With r2SCAN+U, we obtain for LiCo(CO3)2 in R-3 an energy of formation of -1.6 eV/atom.

With r2SCAN, we obtain for Sn3Ge5 in Pmn21 a density of 5.50 g/cm³, an energy above competing phases of 49 meV/atom, a cohesive energy of 3.60 eV/atom and a states at Fermi level of 0.01 per eV per atom.

With r2SCAN, we obtain for Pb2Tc3O8(20-1) surface in P2/m a work function of 4.2 eV.

Calculations on Ba3SrMg4F16 in Cm with r2SCAN yield a density of 4.39 g/cm³, an energy above competing phases of 14 meV/atom and a cohesive energy of 5.21 eV/atom.